With ωB97X-D3(BJ), we obtain for gaseous SiF(OH)2⁺ (singlet, cation of: fluorodihydroxosilicon) a Si-F distance of 1.537 Å, a Si-O distance (center to ligand) of 1.558 Å, a smallest F-Si-O angle of 116 degrees, a largest F-Si-O angle of 122 degrees and a O-Si-O angle of 123 degrees.
Calculations on the intermediate in the aqueous cleavage of the Si-F bond of Si(OH)F2-F by OH⁻ (3 further explicit waters, etchant at 1 mol/L, associative path; at this point: adduct) with B3LYP-D4/C-PCM yield a Si-F distance (bond to the leaving group) of 1.647 Å.
With ωB97X-D3(BJ), we obtain for gaseous SiF(NH2)3⁺ (doublet, cation of: triaminofluorosilane) a Si-F distance of 1.571 Å, a shortest Si-N distance (center to ligand) of 1.659 Å, a longest Si-N distance (center to ligand) of 1.736 Å, a smallest F-Si-N angle of 106 degrees, a largest F-Si-N angle of 123 degrees and a smallest N-Si-N angle of 94 degrees.
With ωB97X-D3(BJ), we obtain for gaseous SiF(OEt) (name: ethoxofluorosilicon) a Si-F distance of 1.629 Å, a Si-O distance of 1.629 Å and a F-Si-O angle of 102 degrees.